Calculated properties

HSE06 gives the point defect Sc_{Y}⁰ in Y2ScNiCu2Al3 in Amm2, no. 38 (36-atom cell, from the pure elements) (remark: doubtful: it includes the strain energy of another functional's geometry) a formation energy E_f of -0.03 eV. HSE06 predicts that the point defect Ag_{Ni} in RuPt2NiAl4 in I4/mmm, no. 139 (1 in 4) has an average DOS within approximately ±0.4 eV of the Fermi level of 0.244 states/eV per atom. PBEsol gives ordered Ge0.5Si0.5O2 in Pc, no. 7 an effective mass of electrons of 0.60 m₀. PBEsol gives a neutral O interstitial in MgScNi in P4/mmm (24-atom cell, from the pure elements) a formation energy E_f of -4.21 eV. r2SCAN gives the Ru5Co (10-10) surface in R32, no. 155 (5.3 Å film) (remark: doubtful) a magnetic moment of 0.61 μB per atom. HLE17 predicts that ZnCdSiF8 in Cm, no. 8 has an effective mass of electrons of 0.57 m₀. HSE06 gives the Sc5As4Se (010) surface in Immm, no. 71 (8.1 Å film) an average DOS within approximately ±0.2 eV of the Fermi level of 0.227 states/eV per atom. HSE06 predicts that the point defect Mn_{V} in L12 VIr3 (1 in 8) has an average DOS within approximately ±0.4 eV of the Fermi level of 0.391 states/eV per atom, a DOS spin polarization near E_F of 19.15 %, a total magnetic moment per cell of 4.518 μB and a largest on-site spin moment of 4.121 μB. r2SCAN gives the (101) surface of LaTaO4 in I41/a (9.7 Å film) an ionization potential (IP) of 5.49 eV. PET-OMAD-S (machine-learned potential) predicts that In3NAsSb in Cm has a G_VRH of 16.48 GPa, an isotropic Young's modulus in the Voigt–Reuss–Hill (VRH) scheme of 45.14 GPa, a VRH Poisson's ratio of 0.370, an aggregate compressional wave velocity V_P of 3.630 km s⁻¹, an aggregate shear-wave velocity V_S of 1.651 km s⁻¹ and a Debye temperature (elastic) of 188.5 K. TPSS predicts that the ordered Ba0.5Sr0.5ZrO3 (100) surface in I-42m, no. 121 (11.6 Å film) has a CBM depth below vacuum of 2.14 eV. mBEEF gives Ca3Sn in P63/mmc, no. 194 an average DOS within approximately ±0.2 eV of the Fermi level of 0.316 states/eV per atom. HSE06+D3(BJ) gives Sn4PtS9Se in P3m1, no. 156 a calculated largest spacing between adjacent energy levels near the Fermi level of 1.524 eV and a calculated HOMO-LUMO gap of 1.524 eV. LDA gives the point defect Ni_{In} in φ-AgIn2 (1 in 16) an average DOS within approximately ±0.4 eV of the Fermi level of 0.407 states/eV per atom. PET-MAD-S 1.6 (machine-learned potential) predicts that the (110) surface of ZrAu2 in I4/mmm (12.5 Å film) has a surface energy σ of 1.35 J m⁻². r2SCAN gives MgPd2In in P4/mmm an average DOS within approximately ±0.4 eV of the Fermi level of 0.374 states/eV per atom, a G_VRH of 31.17 GPa, an isotropic Young's modulus in the Voigt–Reuss–Hill (VRH) scheme of 86.25 GPa, a VRH Poisson's ratio of 0.384, an aggregate compressional wave velocity V_P of 4.335 km s⁻¹ and an aggregate shear-wave velocity V_S of 1.884 km s⁻¹.